DFT results

- ScPd₅Te in P4/mmm, Cl incorporated on the Te sublattice, 1 out of 4: PBEsol substitution energy 1.33 eV
- Mg₁₄InSn in P4/mmm, Ag incorporated on the Mg sublattice (site 2 of 5), 1 out of 28: r2SCAN substitution energy -0.30 eV